K2CoV2O7 (P-421m); r2SCAN+U; field gradient Vzz (K): -1.12 ×10²¹ V/m²; field gradient's asymmetry (K): 0.32; quadrupole coupling size (K): 1.63 MHz; highest NQR line (K): 0.829 MHz; field gradient Vzz (Co): 5.47 ×10²¹ V/m²; field gradient's asymmetry (Co): 0.00
La3CoIn (P1); r²SCAN; states at the Fermi level: 0.81 per eV per atom
Sr2GeTe4 (Ama2); r2SCAN+rVV10; nearest neighbours (Ge–Te): 2.60 Å; nearest neighbours (Sr–Te): 3.24 Å
TlCoCrF6 (Cm); r2SCAN+U; electron mass (along c): 0.80 m_e
Sc2MgAu4Ga (R-3m); r²SCAN; colour CIELAB (L*): 79; colour CIELAB (a*): 4; colour CIELAB (b*): 10; colour CIELAB (C*): 11
Ba2LaF8 (Immm); r²SCAN; plasma frequency: 0.36 eV; rms Fermi velocity: 0.49 ×10⁵ m/s; resistivity times mean free path: 217 ×10⁻¹⁶ Ω m²; lowest plasma frequency: 0.22 eV; highest plasma frequency: 0.52 eV; resistivity times mean free path along best axis: 116 ×10⁻¹⁶ Ω m²
Hf2Si (I4/mcm); r²SCAN; mean Bader basin volume (Hf): 17.5 Å³; mean Bader basin volume (Si): 20.6 Å³
SrTeCl6 (R-3); r2SCAN+rVV10; distance to the next valence band: 0.67 eV